First-principles data

Compound	Symmetry	Functional	Result	measured
Hf<sub>2</sub>MoPd	P4/mmm, #123	DFT-r2SCAN	second-order elastic constant C<sub>11</sub> 259 GPa; second-order elastic constant C<sub>12</sub> 135 GPa; second-order elastic constant C<sub>13</sub> 108 GPa; second-order elastic constant C<sub>33</sub> 258 GPa; second-order elastic constant C<sub>44</sub> 54.5 GPa; second-order elastic constant C<sub>66</sub> 56.9 GPa	-
calcium indium sulfide	Cccm, #66	DFT-HSE06	computed VBM–CBM gap 3.1 eV	CaIn2S4 (Fd-3m): band gap = 1.98 eV